First-principles data

Compound	Space group	Theory	Rb-site bond length averaged over the 15 nearest neighbours [Å]
monoclinic ordered Cs1.5Rb0.5AuAs0.5P0.5	Pm	r2SCAN	3.968